1. HgZn2SeTe2 (Imm2): BEEF-vdW enthalpy of formation -0.36 eV/atom
2. BaSiO3 (R-3m), -1.5% uniaxial strain along [1-100]: r²SCAN mean ε_trans 0.333 %